Simulation summary

In2Ga2AlP5 (R3m) by PET-OMAD-S (machine-learned potential) => volume 22 Å³ per atom
PbCdSeTe (R3m), neutral tellurium on the selenium site, under -0.5% of biaxial strain in the (0001) plane, 28-atom cell by PBE0@PBE => computed widest gap near the Fermi level 0.898 eV, computed gap between filled and empty levels 0.898 eV